Computed values

We ran r2SCAN+rVV10 on the reaction acetone → C3H5O* + H* (by C-H scission, with the H going to the surface's N) on clean TiN(100) (1.16 nm² surface unit cell) (remark: its electronic state is in doubt) and found that its Bader charge of the reacting Ti atom at the transition state is 1.83 e, its Bader charge of the reacting N atom at the transition state is -1.73 e, its Bader charge of the reacting C atom at the transition state is -0.26 e and its Bader charge of the reacting H atom at the transition state is 0.32 e.